{"formula": "hydroxylated rutile SnO2 (110) slab with 4.7 terminal OH/nm² and 4.7 bridging OH/nm²", "case": "reaction O-H* + MoOCl4 → O-MoCl4(OH)*, supercell area of 1.29 nm²", "xc": "r²SCAN+rVV10", "remark": "other bonds change too; sensitive to the slab's thickness", "newly formed H-O bond length in the product [Å]": 0.97, "newly formed Mo-O bond length in the product [Å]": 1.76}
{"formula": "amorphous Al2O3 with 7.2 OH per nm² after the reaction O-H* + Ru(EtCp)(dmpd) → O-Ru(EtCp)* + Hdmpd", "case": "reaction Ru(EtCp)* + H2 → RuH(EtCp)* + H* (with that H on an atom that held the fragment), supercell area of 1.11 nm²", "xc": "r²SCAN+rVV10", "remark": "one patch of a glass that a learned potential made; the slab has a lower form", "newly formed H-O bond length in the product [Å]": 0.97, "newly formed Ru-H bond length in the product [Å]": 1.67}